First-principles data

AuGaSe2 (space group P3m1) (lattice fixed to that of AuInSe2) was studied in revPBE (remark: doubtful), where its ⟨v_F⟩ equals 4.019 10⁵ m/s.